1. CuInO3 [R3m], F substituting for O (site 3 of 3), 1 in 21: r2SCAN lattice constant a 3.393 Å, lattice constant c 17.09 Å, mean distance from the doped site to its nearest neighbour 2.160 Å, change in volume per atom 0.860 %
2. Ta2Fe3Ni [R-3m], tin replacing tantalum, site fraction 1/8: PBEsol lattice constant a 4.708 Å, lattice constant c 11.81 Å, mean distance from the doped site to its 16 nearest neighbours 2.837 Å, change in volume per atom 0.877 %
3. CdZn5Te6 [P3m1], indium replacing zinc (site 4 of 5), site fraction 1/15: r2SCAN lattice constant a 4.412 Å, lattice constant c 21.58 Å, mean distance from the doped site to its 4 nearest neighbours 2.905 Å, change in volume per atom 2.320 %
4. ordered WSe0.5Te1.5, vanadium replacing tungsten (next to 2 Se and 4 Te) in a sheet, site fraction 1/12: r2SCAN lattice constant a 3.498 Å, lattice constant b 6.055 Å, height between the outermost atoms 3.683 Å, mean distance from the doped site to its 6 nearest neighbours 2.631 Å, change in area per atom 0.105 %
5. auricupride (AuCu3), rhodium replacing copper, doped with 4.17% rhodium: r2SCAN lattice constant a 3.743 Å, mean distance from the doped site to its 12 nearest neighbours 2.666 Å, change in volume per atom 0.648 %
6. FrMnO6At [P312]: r2SCAN (remark: not the ground state) lattice constant a 5.191 Å, lattice constant c 7.025 Å
7. Ca3TaN3 [Cmcm]: HSE06 lattice constant a 8.734 Å, lattice constant b 10.64 Å, lattice constant c 5.156 Å, density 4.759 g/cm³, mean distance to the nearest neighbour 2.156 Å, shortest distance between two atoms 1.933 Å
8. Pb2AlNbO6 [Fm-3m], bismuth replacing lead, site fraction 1/8: HSE06 lattice constant a 7.871 Å, mean distance from the doped site to its 12 nearest neighbours 2.774 Å, change in volume per atom 1.614 %